Simulation summary

According to r2SCAN+rVV10, Mg$_2$RhBi$_5$ (space group Cmcm, no. 63) has an interband ε2 (3 eV) of 15 and an interband ε2 (5 eV) of 6.0.
At the r2SCAN meta-GGA level, Mn$_3$Ni (space group P4/mmm, no. 123) shows an interband ε2 (3 eV) of 16 and an interband ε2 (5 eV) of 7.1.
According to r2SCAN meta-GGA, YNiC$_2$ (space group Amm2, no. 38) has an interband ε2 (3 eV) of 9.3 and an interband ε2 (5 eV) of 5.6.
At the r2SCAN meta-GGA level, La$_4$Pd$_{12}$As (space group Im-3m, no. 229) shows an interband ε2 (0.5 eV) of 42, an interband ε2 (0.75 eV) of 21, an interband ε2 (1 eV) of 23, an interband ε2 (1.25 eV) of 23, an interband ε2 (1.5 eV) of 21 and an interband ε2 (2 eV) of 16.
At the r2SCAN meta-GGA level, Mg$_6$Rh$_5$Cu (space group Immm, no. 71) shows an interband ε2 (3 eV) of 7.8 and an interband ε2 (5 eV) of 5.7.
At the r2SCAN meta-GGA level, Pd$_2$Si (palladium silicide) (space group Pnma, no. 62) shows an interband ε2 (3 eV) of 14 and an interband ε2 (5 eV) of 7.2.
At the r2SCAN+rVV10 level, Sn$_3$Sb$_2$As (space group I4/mmm, no. 139) shows an interband ε2 (3 eV) of 7.9 and an interband ε2 (5 eV) of 2.3.
At the r2SCAN meta-GGA level, Ti$_5$S$_2$ (space group C2/c, no. 15) shows an interband ε2 (3 eV) of 14 and an interband ε2 (5 eV) of 6.7.
According to r2SCAN meta-GGA, TaMnRu$_2$ (space group Fm-3m, no. 225) has an interband ε2 (0.5 eV) of 54, an interband ε2 (0.75 eV) of 25, an interband ε2 (1 eV) of 24, an interband ε2 (1.25 eV) of 24, an interband ε2 (1.5 eV) of 29 and an interband ε2 (2 eV) of 26.
According to r2SCAN meta-GGA, Zr$_2$N (space group P4$_2$/mnm, no. 136) has an interband ε2 (3 eV) of 13 and an interband ε2 (5 eV) of 7.8.
According to r2SCAN meta-GGA, Sr$_2$Pd$_3$InGe$_4$ (space group P-4m2, no. 115) has an interband ε2 (0.5 eV) of 77, an interband ε2 (0.75 eV) of 41, an interband ε2 (1 eV) of 23, an interband ε2 (1.25 eV) of 21, an interband ε2 (1.5 eV) of 16 and an interband ε2 (2 eV) of 12.
According to r2SCAN meta-GGA, Nb$_5$PdPt$_4$ (space group P4/mmm, no. 123) has an interband ε2 (0.5 eV) of 40, an interband ε2 (0.75 eV) of 31, an interband ε2 (1 eV) of 31, an interband ε2 (1.25 eV) of 37, an interband ε2 (1.5 eV) of 41 and an interband ε2 (2 eV) of 31.